When SrCaPdAu (space group Amm2, #38) is calculated with r2SCAN, the mean Bader charge (Sr) is 1.34 e, the mean Bader charge (Ca) is 1.38 e, the mean Bader charge (Pd) is -1.34 e and the mean Bader charge (Au) is -1.38 e.
When Na₂CuP₂O₇ (space group P2₁/c, #14) is calculated with r2SCAN+U, the mean Bader charge (Na) is 0.90 e, the mean Bader charge (Cu) is 1.29 e, the mean Bader charge (P) is 3.86 e and the mean Bader charge (O) is -1.54 e.